With HSE06, we obtain for nitrogen on oxygen's site with extra fluorine near the interface of amorphous SiO2 on amorphous InGaZnO4, model 2 (6.4 Å into the a-InGaZnO4 from interface 1) (remark: one site in one model; includes a wider rearrangement of the stack; an unsure charge correction; not checked against measurements) a binding energy (positive if bound) relative to interstitial F 7.0 Å into the amorphous InGaZnO4, Fermi level at mid-gap of amorphous InGaZnO4 of 0.43 eV.